DFT results

- short-circuited TiN(111)/Al0.67Sc0.33N(0001)/TiN(111) capacitor with a wurtzite film and Ti-terminated electrodes, 8 cation planes thick, ordered alloy with zigzag chains of the rarer cation, rock-salt TiN strained to fit the film, single domain, with Y in place of all the outermost cations at its top interface, polarized away from the top interface: r²SCAN+rVV10 (remark: not checked against measurements) average out-of-plane polar off-centering of cations relative to anions in the bulk 0.50 angstrom
- low quartz (silicon dioxide), Ga atom occupying a Si lattice site next to an As atom occupying a Si lattice site (GaSi–AsSi), charge -1, spin 1/2, about C1 symmetry, nucleus: O with 1 As at 1.69 Å and 1 Ga at 1.82 Å, 1.69 Å from the atom with the most spin: r²SCAN on HSE06 geometries (remark: this charge is never the stable one) nuclear quadrupole coupling constant of ¹⁷O -8.20 MHz, ∫(ρ↑ − ρ↓) dV over the atom's Voronoi cell 0.032 electrons
- clean Cu2O(111) slab, reaction Cu* + HCl(g) + 2 NH3(g) → Cu vacancy holding 1 H + CuCl(NH3)2(g) at a top Cu atom (originally bonded to 1 O), 1.24 nm² cell: r²SCAN+rVV10 (remark: not checked against measurements; its electronic state is in doubt) total reaction energy per atom removed -0.71 eV
- (-111)-oriented monoclinic ZrO2 after surface hydroxylation (4.5 × 10¹⁴ OH/cm² in bridging sites), intact adsorbed BCl3, coverage 0.75 per nm²: r²SCAN on r²SCAN+rVV10 geometries (remark: a bond of the surface opens) vacuum level with the adsorbate relative to that of the adsorbate-free surface 0.33 eV